Computed values

Q: What does HSE06 give for a near-interface N dangling bond back-bonded to two Si for Si₃N₄ on polar Al₀.₂₅Ga₀.₇₅N faces (1.8 Å from the N-face Al₀.₂₅Ga₀.₇₅N (000-1) interface (interface 2) into the amorphous Si₃N₄) (remark: one site in one model; this method missed its lab check)?
A: The trap energy E_T − E_V for the 0/-1 transition, with respect to the Al₀.₂₅Ga₀.₇₅N valence band is 1.63 eV.

Task: estimate the TASK result for an N vacancy near the SiO₂/polar-Al₀.₂₅Ga₀.₇₅N interfaces (depth 5.8 Å in Al₀.₂₅Ga₀.₇₅N, interface 2 = N-polar (000-1) Al₀.₂₅Ga₀.₇₅N meeting SiO₂, 2 Al + 2 Ga nearest neighbours) (remark: one site in one model; a metastable level in HSE06; includes a wider rearrangement of the stack; not converged with the cell's size; an unsure charge correction; the same calculation in HSE06 missed its lab check).
Answer: trap energy E_T − E_V for the +3/+2 transition, with respect to the Al₀.₂₅Ga₀.₇₅N valence band 0.47 eV

Q: What does HISS give for vacant Al site near the boundary between Al₂O₃ and Al₀.₂₅Ga₀.₇₅N(0001) (Al₀.₂₅Ga₀.₇₅N side of interface 1, the Ga-face (0001) of Al₀.₂₅Ga₀.₇₅N facing Al₂O₃, 6.0 Å in, 4 N neighbours) (remark: one site in one model; a metastable level in HSE06; the defect moves or rebonds away from this site; a broken-symmetry spin state; the same calculation in HSE06 missed its lab check)?
A: The trap energy E_T − E_V for the +2/+1 transition, with respect to the Al₀.₂₅Ga₀.₇₅N valence band is 1.02 eV.